DFT results

PbSrRu$_2$O$_6$ (Imm2) by PW91 (remark: doubtful: it includes the strain energy of another functional's geometry) => heat of formation -1.6 eV atom⁻¹
CoPt$_3$Si$_4$ (I4mm) by DFT-PBEsol (remark: doubtful: it includes the strain energy of another functional's geometry) => heat of formation -0.6 eV atom⁻¹
Cr2Ni3Zn (P4/mmm) by DFT-PBEsol (remark: doubtful) => heat of formation 0.0 eV atom⁻¹
CsTlNb2O7 (P4/mmm) by DFT-PBE (remark: doubtful: it includes the strain energy of another functional's geometry) => heat of formation -2.0 eV atom⁻¹
CoIrPt$_2$CuAl$_5$ (Pm) by DFT-PBE (remark: doubtful: it includes the strain energy of another functional's geometry) => heat of formation -0.7 eV atom⁻¹
K$_7$CrSb$_4$ (Pmn2$_1$) by DFT-PBE => heat of formation -0.3 eV atom⁻¹
In3GaP4 (P-43m) by PBE+D3 => heat of formation -0.3 eV atom⁻¹
dicobalt silicide (P6$_3$/mmc) by MACE-MPA-0 (machine-learned potential) => heat of formation -0.4 eV atom⁻¹; vs experimental value: Co2Si (Pnma): formation enthalpy = -115.4 kJ/mol, or -0.3987 eV/atom